Simulation summary

We ran r2SCAN+rVV10 on NH4GeH2Cl [P-1] and found that its average volume per atom is 11.2 Å3/atom. When TlAgHfTe3 [Cmcm] is calculated with DFT-r2SCAN, the mass density is 8.11 g/cm³, the energy above the lowest-energy combination of other phases is 42 meV/atom and the cohesive energy is 3.62 eV/atom. We ran DFT-r2SCAN on GeAs2Te2 [P2_1/m] and found that its E_form is 0.03 eV/atom. When CsLaCdTe3 [Cmcm] is calculated with r2SCAN+rVV10, the E_form is -1.37 eV/atom.